Within DD-PBE0 on HSE06 geometries, a Ru substitutional on Al in w-AlN (charge -1, spin 1, about C3v symmetry, nucleus: Ru with 4 N at 2.11 to 2.13 Å, part of the defect and with the most spin) (remark: not checked against measurements; the ground state is unsure) is found to have a quadrupole coupling eQVzz/h of ¹⁰¹Ru of 187 MHz.